Within r2SCAN meta-GGA, ZnSO4 (I-4) is found to have a largest squared coupling factor of the thickness-shear mode of 15.5 %, a largest thin-film transverse piezoelectric coefficient e31,f of 0.50 C/m2 and a largest ratio of the squared effective piezoelectric coefficient e$_{31}$,f to the absolute permittivity of 5.8 GPa. GaAsO4 (I-4) was studied in r2SCAN meta-GGA, where its largest squared coupling factor of the thickness-shear mode equals 7.8 %, its largest thin-film transverse piezoelectric coefficient e31,f equals 0.43 C/m2 and its largest ratio of the squared effective piezoelectric coefficient e$_{31}$,f to the absolute permittivity equals 3.8 GPa. Within DFT (PBEsol), Zn$_{2}$(NH$_{2}$)F$_{3}$ (Cm, #8) is found to have a largest squared coupling factor of the thickness-shear mode of 5.2 %, a largest thin-film transverse piezoelectric coefficient e31,f of 0.24 C/m2 and a largest ratio of the squared effective piezoelectric coefficient e$_{31}$,f to the absolute permittivity of 1.3 GPa. KAlSiS$_{4}$ (I$\bar{4}$, #82) was studied in DFT-LDA, where its largest squared coupling factor of the thickness-shear mode equals 6.2 %, its largest thin-film transverse piezoelectric coefficient e31,f equals 0.38 C/m2 and its largest ratio of the squared effective piezoelectric coefficient e$_{31}$,f to the absolute permittivity equals 2.3 GPa. Sr$_{2}$Ge$_{2}$TeO$_{9}$ (I222, #23) was studied in r2SCAN meta-GGA, where its largest squared coupling factor of the thickness-shear mode equals 6.3 %, its largest thin-film transverse piezoelectric coefficient e31,f equals 0.85 C/m2 and its largest ratio of the squared effective piezoelectric coefficient e$_{31}$,f to the absolute permittivity equals 6.6 GPa. Within DFT (PBEsol), Zr$_{3}$GeO$_{8}$ (I$\bar{4}$2m, #121) is found to have a largest squared coupling factor of the thickness-shear mode of 35.9 %, a largest thin-film transverse piezoelectric coefficient e31,f of 3.58 C/m2 and a largest ratio of the squared effective piezoelectric coefficient e$_{31}$,f to the absolute permittivity of 45.7 GPa. Within DFT (PBEsol), Li$_{2}$HgBr$_{4}$ (Pc, #7) is found to have a largest squared coupling factor of the thickness-shear mode of 10.8 %, a largest thin-film transverse piezoelectric coefficient e31,f of 0.26 C/m2 and a largest ratio of the squared effective piezoelectric coefficient e$_{31}$,f to the absolute permittivity of 1.1 GPa. Within r2SCAN meta-GGA, ZrTiO$_{4}$ (Pc, #7) is found to have a largest squared coupling factor of the thickness-shear mode of 0.6 %, a largest thin-film transverse piezoelectric coefficient e31,f of 1.06 C/m2 and a largest ratio of the squared effective piezoelectric coefficient e$_{31}$,f to the absolute permittivity of 2.8 GPa. Hf$_{3}$GeO$_{8}$ (I$\bar{4}$2m, #121) was studied in DFT (PBEsol), where its largest squared coupling factor of the thickness-shear mode equals 55.9 %, its largest thin-film transverse piezoelectric coefficient e31,f equals 5.27 C/m2 and its largest ratio of the squared effective piezoelectric coefficient e$_{31}$,f to the absolute permittivity equals 82.1 GPa. Within r2SCAN+rVV10, Na$_{5}$PS$_{4}$Br$_{2}$ (Amm2, #38) is found to have a largest squared coupling factor of the thickness-shear mode of 72.9 %. Na$_{2}$CaSiO$_{4}$ (Pc, #7) was studied in DFT (PBEsol), where its largest squared coupling factor of the thickness-shear mode equals 22.1 %, its largest thin-film transverse piezoelectric coefficient e31,f equals 0.85 C/m2 and its largest ratio of the squared effective piezoelectric coefficient e$_{31}$,f to the absolute permittivity equals 11.1 GPa. SrSnP$_{2}$Se$_{6}$ (P2$_{1}$, #4) was studied in r2SCAN+rVV10, where its largest squared coupling factor of the thickness-shear mode equals 3.8 %, its largest thin-film transverse piezoelectric coefficient e31,f equals 0.55 C/m2 and its largest ratio of the squared effective piezoelectric coefficient e$_{31}$,f to the absolute permittivity equals 1.5 GPa.